Computed values

orthorhombic CdC<sub>10</sub>N<sub>2</sub>H<sub>8</sub>I<sub>2</sub> (space group Cmmm, no. 65) by r²SCAN+rVV10 -> formation energy -0.09 eV per atom
orthorhombic Ba<sub>2</sub>SrPt (space group Pnna, no. 52) by r2SCAN -> electrons per atom (filled shells, Ba 5p) 6.0, band centre from the Fermi level (filled shells, Ba 5p) -14.41 eV, electrons per atom (filled shells, Pt 5d) 9.5, band centre from the Fermi level (filled shells, Pt 5d) -3.10 eV
orthorhombic CaZnGa (space group Pnma, no. 62) by r2SCAN -> field gradient Vzz (Ca) 0.74 ×10²¹ V/m², field gradient's asymmetry (Ca) 0.03, quadrupole coupling size (Ca) 0.725 MHz, highest NQR line (Ca) 0.155 MHz, field gradient Vzz (Zn) 3.89 ×10²¹ V/m², field gradient's asymmetry (Zn) 0.17
cubic Ba<sub>2</sub>YAmO<sub>6</sub> (space group Fm-3m, no. 225) by r2SCAN -> sizes of spin moments (with spin-orbit coupling, Am) 3.73 μB
Ni12InSn3 (space group P4/mmm) by r2SCAN -> volume 12.6 Å³ per atom
orthorhombic Ti<sub>4</sub>Mn<sub>3</sub>Ga (space group Pmmm, no. 47) by r2SCAN -> colour CIELAB (L*) 73, colour CIELAB (a*) 2, colour CIELAB (b*) -2, colour CIELAB (C*) 3
TiMn5Al4 (space group P4/mmm) by r2SCAN -> reflectance (450 nm) 46 %, reflectance (550 nm) 50 %, reflectance (633 nm) 52 %, reflectance (650 nm) 51 %
C16H13NO4S (space group P-1) by r²SCAN+rVV10 -> volume 9.6 Å³ per atom
monoclinic Cd<sub>3</sub>Te<sub>2</sub>Se (space group Cc, no. 9) by r²SCAN+rVV10 -> mean Bader charge (Cd) 0.68 e, mean Bader charge (Te) -0.61 e, mean Bader charge (Se) -0.81 e
CoRh2Zn (space group Fm-3m) by r2SCAN -> interband ε2 (3 eV) 13, interband ε2 (5 eV) 5.4
triclinic MgCo<sub>5</sub>(P<sub>2</sub>O<sub>7</sub>)<sub>4</sub> (space group P-1, no. 2) by r²SCAN+U -> energy above hull 80 meV/atom, density 3.04 g/cm³
cubic La<sub>12</sub>Co<sub>6</sub>Ga (space group Im-3, no. 204) by r2SCAN -> states at the Fermi level 0.81 per eV per atom
tetragonal YMg<sub>4</sub>Pd<sub>2</sub> (space group P4<sub>2</sub>/mnm, no. 136) by r2SCAN -> volume 20.7 Å³ per atom
monoclinic ScIrO<sub>4</sub> (space group P2<sub>1</sub>/c, no. 14) by HSE06 -> calculated band gap 1.20 eV
Ca6In2ON (space group Fm-3m) by r2SCAN -> mean Bader basin volume (Ca) 15.0 Å³, mean Bader basin volume (In) 53.3 Å³, mean Bader basin volume (O) 17.7 Å³, mean Bader basin volume (N) 20.1 Å³
rhombohedral Rb<sub>2</sub>Mo<sub>9</sub>S<sub>11</sub> (space group R-3c, no. 167) by r2SCAN -> mean Bader charge (Rb) 0.84 e, mean Bader charge (Mo) 0.96 e, mean Bader charge (S) -0.94 e
monoclinic Cs<sub>2</sub>CeSnSe<sub>4</sub> (space group P2/m, no. 10) by r²SCAN+rVV10 -> electrons per atom (filled shells, Cs 5p) 6.0, band centre from the valence band top (filled shells, Cs 5p) -9.02 eV, electrons per atom (filled shells, Ce 5d) 2.1, electrons per atom (filled shells, Ce 4f) 1.0, band centre from the valence band top (filled shells, Ce 4f) -1.15 eV, electrons per atom (filled shells, Sn 5s) 1.9
monoclinic BaLaTe<sub>4</sub> (space group C2/m, no. 12) by HSE06 -> calculated band gap 0.00 eV
trigonal NaTlCdCl<sub>6</sub> (space group P-31c, no. 163) by r²SCAN+rVV10 -> electrons per atom (filled shells, Tl 6s) 1.0, band centre from the valence band top (filled shells, Tl 6s) -5.55 eV, electrons per atom (filled shells, Tl 6p) 1.3, electrons per atom (filled shells, Cd 4d) 10, band centre from the valence band top (filled shells, Cd 4d) -6.22 eV, electrons per atom (filled shells, Cl 3p) 5.5
Ti2BiN (space group P63/mmc) by r2SCAN -> colour CIELAB (L*) 78, colour CIELAB (a*) 5, colour CIELAB (b*) 0.00, colour CIELAB (C*) 5
orthorhombic Y<sub>2</sub>AgSi<sub>3</sub> (space group Fmmm, no. 69) by r2SCAN -> states at the Fermi level 0.25 per eV per atom
tetragonal K<sub>2</sub>InAlSe<sub>4</sub> (space group I-4, no. 82) by r²SCAN+rVV10 -> formation energy -1.18 eV per atom
orthorhombic Fe<sub>5</sub>Ni<sub>6</sub>Ir (space group Immm, no. 71) by r2SCAN -> mean Bader charge (Fe) 0.40 e, mean Bader charge (Ni) -0.20 e, mean Bader charge (Ir) -0.78 e
Co6AuP4 (space group P-6m2) by r2SCAN -> volume 11.2 Å³ per atom
monoclinic PdRhSe<sub>4</sub> (space group P2/m, no. 10) by r²SCAN+rVV10 -> permittivity at 633 nm (ε1) 0.00, permittivity at 633 nm (ε2) 25
hexagonal YNi<sub>3</sub>AlB (space group P6/mmm, no. 191) by r2SCAN -> electrons per atom (filled shells, Y 4d) 2.2, band centre from the Fermi level (filled shells, Y 4d) -2.88 eV, electrons per atom (filled shells, Ni 3d) 8.8, band centre from the Fermi level (filled shells, Ni 3d) -2.55 eV, electrons per atom (filled shells, Al 3p) 2.4, band centre from the Fermi level (filled shells, Al 3p) -3.54 eV
monoclinic Rb<sub>2</sub>Ga<sub>2</sub>As<sub>2</sub>O (space group C2/m, no. 12) by r²SCAN+rVV10 -> formation energy -1.01 eV per atom
trigonal Tl<sub>3</sub>Zn<sub>2</sub>PdF<sub>9</sub> (space group P-3m1, no. 164) by r2SCAN -> energy above hull 6 meV/atom, cohesive energy 3.53 eV/atom, density 7.73 g/cm³, formation energy with spin-orbit coupling -2.079 eV/atom
monoclinic LiNp<sub>2</sub>F<sub>8</sub> (space group C2/m, no. 12) by r²SCAN+U -> sizes of spin moments (with spin-orbit coupling, Np) 2.93 μB
CdSb2 (space group I4122) by r²SCAN+rVV10 -> hole mass (in the ab plane) 0.38 m_e, hole mass (along c) 0.23 m_e
tetragonal ErZn<sub>12</sub> (space group I4/mmm, no. 139) by r2SCAN -> permittivity at 633 nm (ε1) 3.3, permittivity at 633 nm (ε2) 34
hexagonal Sc<sub>3</sub>Ir<sub>2</sub>PdAl<sub>3</sub> (space group P-62m, no. 189) by r2SCAN -> plasma frequency 4.02 eV, rms Fermi velocity 4.20 ×10⁵ m/s, resistivity times mean free path 14.0 ×10⁻¹⁶ Ω m², lowest plasma frequency 2.60 eV, highest plasma frequency 5.92 eV, resistivity times mean free path along best axis 6.35 ×10⁻¹⁶ Ω m²